DFT results

Lu2Nb2S3O5 (space group P1)
functional: PBEsol
remark: doubtful: the cell and its end members may not have kept one structure
energy of mixing from LuNbO4 and LuNbS4 in the C2/c structure: 112.1 meV/atom

LuNbS2O2 (space group C2)
functional: optB86b-vdW
remark: doubtful: it includes the strain energy of another functional's geometry
energy of mixing from LuNbO4 and LuNbS4 in the C2/c structure: 144.8 meV/atom